First-principles data

Calculations on tin-doped cubic BN (space group F-43m), 1.56% B-site substitution, 1.3×10²¹ cm⁻³ (non-SOC calculation, ordered array of neutral impurities, host at its undoped r2SCAN lattice constants) with TASK on r²SCAN geometries (remark: the same calculation in HSE06 missed its lab check) yield a Fermi level above the valence band edge of 5.814 eV, an optical effective mass of the electrons of 0.419 m_e and a unscreened plasma energy of 2.09 eV.

Calculations on α-Ga2O3:Sn (R-3c) with Sn_Ga on 6.25% of Ga sites, 2.6×10²¹ cm⁻³ (non-SOC calculation, ordered array of neutral impurities, host at its undoped r2SCAN lattice constants) with LAK on r²SCAN geometries (remark: the same calculation in HSE06 missed its lab check) yield a Fermi level above the valence band edge of 5.412 eV, an optical effective mass of the electrons of 0.548 m_e and a unscreened plasma energy of 2.55 eV.

Calculations on cubic SrTiO3 (Pm-3m) with Cl on 2.08% of the O sites (1.0×10²¹ cm⁻³) (periodic array of neutral dopants, at the undoped r2SCAN lattice, no spin-orbit coupling) with DFT-r2SCAN (remark: the same calculation in HSE06 missed its lab check; forms that distort the whole host were lower) yield a Fermi level above the valence band edge of 2.544 eV, an optical effective mass of the electrons of 0.744 m_e and a unscreened plasma energy of 1.39 eV.

Calculations on Br-substituted ZnSe (F-43m, 1.56% Br occupancy on the Se site, 3.4×10²⁰ cm⁻³) (non-SOC calculation, ordered array of neutral impurities, host at its undoped r2SCAN lattice constants) with LAK on r²SCAN geometries (remark: the same calculation in HSE06 missed its lab check) yield a Fermi level above the valence band edge of 3.095 eV, a rise of the absorption edge of 0.847 eV, an optical effective mass of the electrons of 0.316 m_e and a unscreened plasma energy of 1.22 eV.

With DFT-r2SCAN, we obtain for AlP (F-43m) with Te on 1.56% of the P sites (3.8×10²⁰ cm⁻³) (periodic array of neutral dopants, at the undoped r2SCAN lattice, no spin-orbit coupling) (remark: the same calculation in HSE06 missed its lab check) a Fermi level above the valence band edge of 2.140 eV, an optical effective mass of the electrons of 0.383 m_e and a unscreened plasma energy of 1.17 eV.

With TASK on r²SCAN geometries, we obtain for Te-doped AlP (F-43m, 6.25% of P sites substituted, 1.5×10²¹ cm⁻³) (non-SOC calculation, ordered array of neutral impurities, host at its undoped r2SCAN lattice constants) (remark: the same calculation in HSE06 missed its lab check) a Fermi level above the valence band edge of 2.892 eV, an optical effective mass of the electrons of 0.410 m_e and a unscreened plasma energy of 2.26 eV.

Calculations on MgZnO2 in space group Pmc2₁ doped to 1.3×10²¹ cm⁻³ with Al on the Mg sublattice (6.25% of sites) (neutral dopants arranged periodically in an ordered alloy, fixed undoped r2SCAN cell, without spin-orbit interaction) with HSE06 on r²SCAN geometries (remark: this method missed its lab check) yield a Fermi level above the valence band edge of 4.790 eV, a rise of the absorption edge of 0.960 eV, an optical effective mass of the electrons of 0.476 m_e and a unscreened plasma energy of 1.96 eV.

With LAK on r²SCAN geometries, we obtain for sulfur-doped cubic BN (space group F-43m), 1.56% N-site substitution, 1.3×10²¹ cm⁻³ (non-SOC calculation, ordered array of neutral impurities, host at its undoped r2SCAN lattice constants) (remark: the same calculation in HSE06 missed its lab check) a Fermi level above the valence band edge of 5.799 eV, an optical effective mass of the electrons of 0.442 m_e and a unscreened plasma energy of 2.04 eV.

Calculations on tin-doped cubic BN (space group F-43m), 6.25% B-site substitution, 5.3×10²¹ cm⁻³ (non-SOC calculation, ordered array of neutral impurities, host at its undoped r2SCAN lattice constants) with TASK on r²SCAN geometries (remark: the same calculation in HSE06 missed its lab check; the Fermi level is uncertain) yield a Fermi level above the valence band edge of 6.038 eV.

Calculations on α-Ga2O3 (R-3c) with F on 4.17% of the O sites (2.6×10²¹ cm⁻³) (periodic array of neutral dopants, at the undoped r2SCAN lattice, no spin-orbit coupling) with TASK on r²SCAN geometries (remark: the same calculation in HSE06 missed its lab check) yield a Fermi level above the valence band edge of 6.152 eV, an optical effective mass of the electrons of 0.538 m_e and a unscreened plasma energy of 2.58 eV.

Calculations on Sn-doped BP (F-43m, 3.12% of B sites substituted, 1.3×10²¹ cm⁻³) (non-SOC calculation, ordered array of neutral impurities, host at its undoped r2SCAN lattice constants) with HSE06 on r²SCAN geometries (remark: this method missed its lab check) yield a Fermi level above the valence band edge of 2.056 eV, an optical effective mass of the electrons of 0.405 m_e and a unscreened plasma energy of 2.13 eV.